Simulation summary

1. FeLiAs (100) [P4/nmm, tetragonal], 3.7 Å film: SevenNet-l3i5 (machine-learned potential) surface energy 1.01 J/m²
2. Ir2MoZrSi2 (100) [Pmn21, orthorhombic], 3.8 Å film: r2SCAN meta-GGA surface energy 2.49 J/m²
3. stishovite (SiO2) [P42/mnm], (110) surface, 15.0 Å film: PBE+D3 ionization potential (IP) 7.92 eV; vs lab value: SiO2 (amorphous): ionisation energy = 9.4 eV
4. rhombohedral WS2, sheet, 3 layers: r²SCAN+D3(BJ) (remark: doubtful) electron affinity (EA) 4.08 eV